Simulation summary

* La2RhPd (No. 123): PET-OMat-S (machine-learned potential) heat of formation -0.72 eV per atom
* AgZn2AlO4 (No. 121): LDA heat of formation -2.00 eV per atom
* RuIrNiAl3 (No. 156): GGA-PBEsol heat of formation -0.77 eV per atom
* Rb3AuI2 (Immm): HSE heat of formation -1.20 eV per atom
* NbTiGeSi3 (No. 5): r²SCAN heat of formation -0.48 eV per atom
* ordered La2Se2.5S0.5 (No. 6): GGA-PBEsol heat of formation -2.00 eV per atom
* Co2NiAl3 (No. 123): HSE heat of formation -0.52 eV per atom
* GaAl3P3Sb (No. 8): GGA-PBEsol heat of formation -0.35 eV per atom
* NbRhNi (P63/mmc): GGA-PBEsol heat of formation -0.38 eV per atom
* ZrSn2S6 (C2/m): HSE06+D3(BJ) heat of formation -0.99 eV per atom
* Hf5FeS6 (No. 162): rSCAN (remark: not the ground state; doubtful: it includes the strain energy of another functional's geometry) heat of formation -1.37 eV per atom
* FeGa2O4 (No. 164): HSE (remark: doubtful: it includes the strain energy of another functional's geometry) heat of formation -1.75 eV per atom
* Ru4NiAl5 (No. 123): GGA-PBEsol heat of formation -0.66 eV per atom
* TaNbPt4Al6 (I4/mmm): rev-vdW-DF2 heat of formation -0.71 eV per atom
* MoRuIrO6 (No. 156): mBEEF heat of formation -1.08 eV per atom
* CdIn4Sb4Se (No. 160): optB88-vdW (remark: doubtful: it includes the strain energy of another functional's geometry) heat of formation -0.17 eV per atom
* SrAgZnGa (No. 160): r²SCAN heat of formation -0.28 eV per atom
* RhPt3 (No. 221): r²SCAN heat of formation -0.01 eV per atom
* PtPdCu2 (No. 225): TM heat of formation -0.11 eV per atom
* Ca3Cd2P4 (No. 12): SevenNet-0 (machine-learned potential) heat of formation -0.81 eV per atom
* Mg2LaAg2 (No. 139): r2SCAN+SOC heat of formation -0.24 eV per atom
* V3W2 (I4/mmm): PET-OMat-S (machine-learned potential) heat of formation -0.06 eV per atom
* BaBi (C2/m): GGA-PBEsol heat of formation -0.86 eV per atom
* LiCuAl2Se4 (No. 121): PET-OMat-S (machine-learned potential) heat of formation -0.84 eV per atom
* Ga3BN2P2 (No. 156): MACE-MPA-0 (machine-learned potential) heat of formation -0.21 eV per atom
* Ag2In (No. 71): optPBE-vdW heat of formation -0.01 eV per atom
* BaGa2Te4 (P4/nbm): r2SCAN+rVV10 (remark: doubtful: it includes the strain energy of another functional's geometry) heat of formation -0.93 eV per atom
* ordered In0.5Al0.5Au (No. 123): r²SCAN heat of formation -0.09 eV per atom
* Ru3Ni3Ge2Si (No. 189): SCAN (remark: doubtful: it includes the strain energy of another functional's geometry) heat of formation -0.37 eV per atom
* Li2SnO3 (No. 15): SevenNet-0 (machine-learned potential) heat of formation -1.88 eV per atom
* powellite (CaMoO4): LDA (remark: doubtful: it includes the strain energy of another functional's geometry) heat of formation -2.92 eV per atom [experiment: formation enthalpy -1541.4 kJ/mol (single crystal, 298 K)]
* Li2CdSiTe4 (No. 121): r²SCAN heat of formation -0.63 eV per atom